SevenNet-0+D3(BJ) (machine-learned potential) gives Hf3ZrO8 in P2/m, No. 10 a formation enthalpy of -3.56 eV atom⁻¹. GAM gives Cd5S3Te2 in R3m, No. 160 a formation enthalpy of -0.44 eV atom⁻¹.